Within ωB97M-V without VV10//ωB97X-D3(BJ), gaseous GaCl2(NC4H8) (name: dichloro(pyrrolidino)gallium) (remark: not checked against measurements) is found to have a mean static electronic polarisability of 16.3 Å³.
gaseous Si(GeH3)(OMe)3 (name: (germyl)trimethoxysilane) was studied in binary-encounter-Bethe (BEB) theory on Hartree-Fock orbitals with an ωB97M-V threshold (remark: not checked against measurements), where its Maxwellian electron-impact ionization rate coefficient at Te = 2 eV equals 3e-16 m³/s, its Maxwellian electron-impact ionization rate coefficient at Te = 3 eV equals 2.7e-15 m³/s, its Maxwellian electron-impact ionization rate coefficient at Te = 5 eV equals 2e-14 m³/s and its Maxwellian electron-impact ionization rate coefficient at Te = 10 eV equals 1.2e-13 m³/s.
Within r²SCAN+rVV10, 1,3-dimethylimidazol-2-ylidene adsorbed on clean (110) surface of molybdenum (1.12 nm² cell) is found to have a Δμz of the cell on adsorption, with z along the outward normal and positive meaning positive end outward of 0.74 e Å, a Δφ on adsorption of -1.23 eV, a zero-point correction to the adsorption energy, ΔE_ZPE of -0.03 eV and an entropy change on adsorption (harmonic approximation, 250 °C, 1 bar) of -211 J/(mol K).
wurtzite Al0.67Sc0.33N with Ti on 12.5% of the cation sites and compensating vacancies on 4.17% of the cation sites (stress-free, one quasi-random Al24Sc16Ti6N48 cell) was studied in r²SCAN (remark: the same calculation in HSE06 missed its lab check), where its calculated Eg (counting any defect levels) equals 2.5 eV.